First-principles data

According to HSE06 hybrid DFT, CdAg$_2$SiTeS$_3$ (Cm, #8) has a calculated smallest direct gap of 1.71 eV.